DFT results

formula	symmetry	case	method	remark	result
two-atom system of uncharged I and Pt in free space	-	lowest-lying state found, unrestricted orbitals	scalar-relativistic r²SCAN	-	⟨S²⟩(R = 0.4 Å) 0.77; ⟨S²⟩(R = 0.45 Å) 0.76; ⟨S²⟩(R = 0.5 Å) 0.76; ⟨S²⟩(R = 0.6 Å) 3.76; ⟨S²⟩(R = 0.7 Å) 0.76; ⟨S²⟩(R = 0.8 Å) 0.75
bare RuAl(110)	-	surface Ru atom (bonded to 6 Al and 4 Ru, and to Br of the adsorbate; 0.1 Å above the adsorbate-free surface's top heavy atom; one of 2 alike) beside reacted HBr (split into Br (on Al and Ru) and H (on Ru)), coverage 1.00 per nm²	RPBE ΔSCF on r²SCAN+rVV10 geometries	its lab check passed, but had no case like this; its calibration, in a metal, may not carry over; other products may be lower	EB(Ru 3d5/2) (EF = 0, calibrated to one experimental line) 278.72 eV
InGaZnO4 (amorphous, quench rate = 270 K/ps)	-	O atom (bonded to 2 Ga and 2 Zn; 3.60 Å from the defect) at an O vacancy holding one H (charge -1; as H on metal; the missing O was bonded to 1 In, 1 Ga and 2 Zn; nearest metals Zn at 1.8 Å, In at 2.0 Å, Ga at 2.2 Å, Zn at 2.3 Å and In at 3.4 Å)	LAK on r²SCAN geometries	such values missed their lab check; a learned potential made the glass; it may ionize in a larger cell; metals trap two of the electrons, and in HSE06 such forms are almost never as stable as charge +1; includes a lasting rearrangement of the glass	¹⁷O quadrupolar coupling constant C_Q 4.18 MHz
aqueous cleavage of the P-O bond of [PH(O)2-OCH2CH3]⁻ by acid hydrolysis with H3O⁺	-	3 additional explicit water molecules, 1 M etchant, direct pathway without adduct formation	r²SCAN-D4/SMD//B3LYP-D4	this method missed its lab check	ΔGRC relative to isolated reactants (T = 25 °C) -9.5 kJ mol⁻¹; activation free energy with respect to the isolated reactants at 25 °C (P–O scission with new P–O bond formation and 2 H transfers) 98.5 kJ mol⁻¹; free energy of the product complex with respect to the isolated reactants at 25 °C -18.8 kJ mol⁻¹
beta-Ga2O3	C2/m	oxygen divacancy, at O sites with 3 Ga neighbors (average 1.87 Å) and 3 Ga neighbors (average 1.87 Å), spin moment 1 μB in the +1 charge state and 0 μB in the 0 charge state, with the +1 charge state in a metastable structure	r2SCAN	one charge is never the lowest (negative U); such values missed their lab check	emission FWHM at 0 K for electron capture in charge state +1 0.52 eV
the gas-phase ion-pair formation e⁻ + CrO2Cl2 → CrOCl2⁺ + O⁻ + e⁻	-	-	r²SCAN-D4//ωB97X-D3(BJ)	not checked against measurements; the double hybrid and the other functionals disagree	0 K thermochemical limit for the reaction 13.23 eV
AlH2(ads) → AlH(ads) + H(ads) on the Pt(111) surface	-	-	RPBE//rev-vdW-DF2	this method puts whole depositions too far uphill; a bond is so stretched that an adsorbate may be little more than its pieces	reaction energy relative to isolated adsorbed species, without coadsorbate interactions -0.61 eV
wurtzite GaN	P63mc	nitrogen–gallium divacancy, charge +2, spin 1, about Cs symmetry, nucleus: Ga with 4 N at 1.87 to 1.97 Å, 4.67 Å from the atom with the most spin	HSE06	the isotropic part lacks core polarization	gallium-69 hyperfine parameter along the principal axis of weakest coupling -9.14 MHz; ⁶⁹Ga A-tensor eigenvalue of intermediate magnitude -11.7 MHz; ⁶⁹Ga principal hyperfine coupling constant (largest in magnitude) -11.8 MHz
BuSH adsorbed on Si(100)-(2×1), with one OH and one H on each dimer, and every OH on the same side of the row	-	associative (non-dissociative) adsorption at 0.85 nm⁻²	rev-vdW-DF2//r²SCAN+rVV10	not checked against measurements	E_ads (negative for stable adsorption) -0.65 eV
wurtzite-type GaN substituted with calcium on 12.5% of the cation sites and compensating nitrogen vacancies on 4.17% of the nitrogen sites	-	fully relaxed Ga42Ca6N46 supercell, one special quasi-random structure	r²SCAN+rVV10	not checked against measurements; the gap is narrow, which makes responses unsure	piezoelectrically stiffened longitudinal sound velocity along the c axis 7.28 km/s
t-Hf0.5Zr0.5O2:Sr (P42/nmc) with 3.12% Sr on the cation sublattice and 1.56% charge-compensating V_O on the O sublattice	-	epitaxial constraint: polar phase (111), biaxial strain 0%, orientation of lowest energy for this phase, 1 SQS, Zr16Hf15SrO63	r²SCAN+rVV10	-	average AIM (Bader) charge of Sr 1.59 e; average AIM (Bader) charge of Hf 2.73 e; average AIM (Bader) charge of Zr 2.70 e; average AIM (Bader) charge of O -1.36 e
reaction of aqueous HF with Si(SiH3)(OH)2-H (a cluster model of silicon) that breaks the Si-H bond	-	3 additional explicit H₂O, etchant at 1 mol L⁻¹, alternative pathway (associative) rather than the lowest found	LC-ωPBE-D3(BJ)/SMD//B3LYP-D4	this method missed its lab check	activation free energy at 25 °C (largest rise from the reactants or any earlier minimum) 70.7 kJ mol⁻¹